a free-standing (100) film of 8 cation layers cut from anatase (I41/amd) TiO2, 2×1 cell, with 2 × (O replaced by 2 F) on each face per 72 Å² cell by r2SCAN+rVV10 (remark: the same calculation in HSE06 missed its lab check; the k-mesh can miss a band edge) → ionization energy from the bulk VBM averaged over both surfaces 8.68 eV
freestanding (010)-oriented monoclinic Hf0.5Zr0.5O2 (P21/c) thin film with a thickness of 6 cation layers, Hf and Zr in alternate planes, 1×2 cell, bare by HSE06 on r2SCAN+rVV10 geometries (remark: this method missed its lab check; the k-mesh can miss a band edge) → ionization energy from the bulk VBM averaged over both surfaces 8.91 eV
free-standing (110) slab of polar orthorhombic (Pca21) ZrO2 with 6 cation layers, polar axis c, bare by r2SCAN+rVV10 (remark: not checked against measurements; the k-mesh can miss a band edge) → ionisation potential averaged over the two faces 5.86 eV, χ (mean of both faces) 1.85 eV, computed band gap (counting any surface states) 4.00 eV
a free-standing (100) film of 6 cation layers cut from monoclinic (P21/c) HfO2, at -3% biaxial strain, bare by HSE06 on r2SCAN+rVV10 geometries (remark: not checked against measurements; the k-mesh can miss a band edge) → ionisation potential averaged over the two faces 8.33 eV, χ (mean of both faces) 2.80 eV, computed band gap (counting any surface states) 5.53 eV